GaBiO4(100) (Cmmm, no. 65), 9.9 Å thick film / GGA-PBEsol / specific surface energy 1.4 J/m^2
Rb2CdZn2S4 (C2/m), (010) surface, 7.7 Å film / DFT-LDA / EA 3.3 eV
SnGe3STe2Se (P1, no. 1) / r2SCAN meta-GGA / B_0 32 GPa
Y2ScNiCu2Al3 (Amm2, no. 38), neutral Sc-on-Y antisite (ScY), 36 atoms per supercell, pure elements as reference / HSE06 hybrid DFT (remark: doubtful: it includes the strain energy of another functional's geometry) / energy of formation 0.0 eV